First-principles data

F6InNi (R-3), spins ferromagnetic by GGA-PBEsol → volume 12.6 Å³/atom
Al2AuCuSe4 (I-4), at 4 GPa by HSE06 hybrid DFT → theoretical smallest direct gap 2.003 eV